PET-OMat-S+D3(BJ) (machine-learned potential) run on ordered InSe₀.₅S₀.₅, two-dimensional crystal, under an in-plane biaxial strain of +1.5% finished: E(ε) − E(0) = 3.298 meV/atom, mean in-plane stress (σxx + σyy)/2 (negative in compression) = 1.002 N/m
MACE-MPA-0 (machine-learned potential) run on FeMn (Pm3̄m), -3% strain applied along the [111] axis finished: E(ε) − E(0) = 10.77 meV/atom, longitudinal stress in uniaxial tension (+) or compression (−) = -10.94 GPa
CHGNet 0.3.0 (machine-learned potential) run on alpha-Cr₂O₃, (0001) plane strained biaxially by -2% finished: E(ε) − E(0) = 6.678 meV/atom, average in-plane stress (σxx + σyy)/2 (tensile > 0) = -5.074 GPa
PBE run on Ti3NbN4 (P4/mmm), +2.4% uniaxial strain along [110] (remark: doubtful) finished: E(ε) − E(0) = 8.911 meV/atom
PBEsol run on TaNbO5 (Pmc21), +2.4% biaxial strain in the (010) plane, other dimensions held finished: E(ε) − E(0) = 3.283 meV/atom, average in-plane stress (σxx + σyy)/2 (tensile > 0) = 1.632 GPa
PBE run on B1 PbSe, -1% strain applied along the [111] axis finished: E(ε) − E(0) = 0.439 meV/atom, longitudinal stress in uniaxial tension (+) or compression (−) = -0.455 GPa
PET-OMat-S (machine-learned potential) run on ordered Mg₀.₅Zn₀.₅O (P3m1), (0001) plane strained biaxially by +0.5% finished: E(ε) − E(0) = 0.391 meV/atom, average in-plane stress (σxx + σyy)/2 (tensile > 0) = 1.001 GPa
PET-OMat-S (machine-learned potential) run on PbGaCu₆ (Pmm2), -1% strain applied along the [100] axis finished: E(ε) − E(0) = 0.455 meV/atom, longitudinal stress in uniaxial tension (+) or compression (−) = -1.002 GPa
MEAM (force field) run on 6H-SiC (P63mc), -0.5% uniaxial strain along [11-20] finished: E(ε) − E(0) = 0.286 meV/atom, longitudinal stress in uniaxial tension (+) or compression (−) = -1.759 GPa
GFN1-xTB (tight binding) run on ordered Si₀.₅Ge₀.₅ (Cm), (001) plane strained biaxially by +1.6% finished: E(ε) − E(0) = 5.576 meV/atom, average in-plane stress (σxx + σyy)/2 (tensile > 0) = 2.340 GPa
PET-OMat-S (machine-learned potential) run on Ni₂FeMn (Pmmm), +2% biaxial strain parallel to (001), zero out-of-plane strain (remark: doubtful: it relaxed to a cell whose proportions differ from the given one's by over 8%) finished: E(ε) − E(0) = 10.35 meV/atom, average in-plane stress (σxx + σyy)/2 (tensile > 0) = 6.859 GPa
PET-OMat-S (machine-learned potential) run on Sn₃Hg₃Ni₄ (P2/m), (001) plane strained biaxially by -1.5% finished: E(ε) − E(0) = 3.474 meV/atom, average in-plane stress (σxx + σyy)/2 (tensile > 0) = -2.032 GPa
PET-OMAD-S+D3(BJ) (machine-learned potential) run on α-NaS (P-62m), +0.8% biaxial strain in the (0001) plane finished: E(ε) − E(0) = 0.629 meV/atom, average in-plane stress (σxx + σyy)/2 (tensile > 0) = 0.589 GPa
PBEsol run on Ta₂ScYO₈ (P2), +1% strain applied along the [010] axis finished: E(ε) − E(0) = 0.290 meV/atom, longitudinal stress in uniaxial tension (+) or compression (−) = 0.977 GPa
PBE run on Ga₂PbCeO₆ (R32), -0.75% strain applied along the [0001] axis finished: E(ε) − E(0) = 0.508 meV/atom, longitudinal stress in uniaxial tension (+) or compression (−) = -1.510 GPa
PET-OMat-S (machine-learned potential) run on VNiLiO₄ (Cmcm), +1.8% shear deformation between [010] and [100] finished: E(ε) − E(0) = 0.527 meV/atom, σ_shear = 0.859 GPa
PET-OMat-S (machine-learned potential) run on rhombohedral FeBiO₃ (R3c), (0001) plane strained biaxially by -3% (remark: not the ground state) finished: E(ε) − E(0) = 21.93 meV/atom, average in-plane stress (σxx + σyy)/2 (tensile > 0) = -9.324 GPa
PET-OMAD-S (machine-learned potential) run on ordered Ba₀.₅Sr₀.₅HfO₃ (P4/mmm), +1.2% strain applied along the [001] axis finished: E(ε) − E(0) = 1.871 meV/atom, longitudinal stress in uniaxial tension (+) or compression (−) = 3.497 GPa
GFN1-xTB (tight binding) run on Sn2Ge3 (Cm), +2.25% biaxial strain in the (001) plane, other dimensions held finished: E(ε) − E(0) = 12.43 meV/atom, average in-plane stress (σxx + σyy)/2 (tensile > 0) = 3.037 GPa
PET-OMAD-S (machine-learned potential) run on ordered Sn₀.₅Ge₀.₁₂₅Si₀.₃₇₅ (Pm), -2% strain applied along the [010] axis finished: E(ε) − E(0) = 2.279 meV/atom, longitudinal stress in uniaxial tension (+) or compression (−) = -1.333 GPa
PBE run on ZrTiO4 (Cmmm), -0.75% uniaxial strain along [001] finished: E(ε) − E(0) = 0.753 meV/atom, longitudinal stress in uniaxial tension (+) or compression (−) = -2.561 GPa
PBE run on ordered In₀.₇₅Ga₀.₂₅P₀.₇₅As₀.₂₅ (R3m), (0001) plane strained biaxially by +2% finished: E(ε) − E(0) = 7.713 meV/atom, average in-plane stress (σxx + σyy)/2 (tensile > 0) = 2.314 GPa
PET-MAD-S 1.6 (machine-learned potential) run on VW₃Ta₂C₆ (Cm), (010) plane strained biaxially by -2% finished: E(ε) − E(0) = 15.78 meV/atom, average in-plane stress (σxx + σyy)/2 (tensile > 0) = -12.04 GPa
Stillinger-Weber (force field) run on HgZnSSe (P3m1), +0.5% biaxial strain in the (11-20) plane finished: E(ε) − E(0) = 0.387 meV/atom, average in-plane stress (σxx + σyy)/2 (tensile > 0) = 0.525 GPa
PBEsol run on MgCd2ZnO4 (Cm), -0.75% uniaxial strain along [100] finished: E(ε) − E(0) = 0.198 meV/atom, longitudinal stress in uniaxial tension (+) or compression (−) = -0.574 GPa
MACE-MPA-0 (machine-learned potential) run on TiSiC₂ (P3m1), -1.6% strain applied along the [11̄00] axis finished: E(ε) − E(0) = 2.095 meV/atom, longitudinal stress in uniaxial tension (+) or compression (−) = -3.448 GPa
PBEsol run on ordered CuGa₀.₅Al₀.₅O₂ (Pnnm), -4.5% biaxial strain parallel to (001), zero out-of-plane strain finished: E(ε) − E(0) = 77.51 meV/atom, average in-plane stress (σxx + σyy)/2 (tensile > 0) = -29.03 GPa
PBEsol run on wurtzite CdS, -1% strain applied along the [112̄0] axis finished: E(ε) − E(0) = 0.445 meV/atom, longitudinal stress in uniaxial tension (+) or compression (−) = -0.502 GPa
GFN1-xTB (tight binding) run on Ni₂CoSi₆ (Immm), -1% strain applied along the [100] axis finished: E(ε) − E(0) = 0.375 meV/atom, longitudinal stress in uniaxial tension (+) or compression (−) = -0.717 GPa
PBE run on LiGaSe2 (R3m), +3.6% shear strain between [1-100] and [0001] finished: E(ε) − E(0) = 0.962 meV/atom, σ_shear = 0.343 GPa
PBEsol run on LuLaO₃ (P3m1), (0001) plane strained biaxially by -2% finished: E(ε) − E(0) = 10.44 meV/atom, average in-plane stress (σxx + σyy)/2 (tensile > 0) = -5.862 GPa
PBE+D3(BJ) run on antifluorite Rb2Se (Fm-3m), +1.6% biaxial strain in the (110) plane finished: E(ε) − E(0) = 1.668 meV/atom, average in-plane stress (σxx + σyy)/2 (tensile > 0) = 0.383 GPa